DFT results

## H-saturated Si(100)-2×1 (two H per dimer, one on each Si), band of the Si-H stretch of SiH bonded to three Si (one mode per cell) at the reacting site before the step Si-H* + AlMe3 → Si-AlMe2* + CH4, in-plane cell area of 1.2 nm²
r2SCAN+rVV10 results
remark: not checked against measurements; this method's intensities are noisy on Si and Ge, and weak ones by twofold or more
infrared intensity I⊥ (per cell, field perpendicular to the surface plane): 17 km/mol

## hydroxylated α-cristobalite SiO2(101) (single silanols, 4.9 OH/nm²), band of the C-C stretch of CH bonded to two C (mixed with the skeletal bend at CH bonded to two C; bend of CH bonded to two C; the 4th highest in wavenumber of 4 such; one mode per cell) at the reacting site after the step O-H* + SiPh(OMe)3 → O-SiPh(OMe)2* + MeOH, in-plane cell area of 1.6 nm²
rev-vdW-DF2 results
remark: not checked against measurements; the product may have lower forms
infrared intensity I⊥ (per cell, field perpendicular to the surface plane): 0.2 km/mol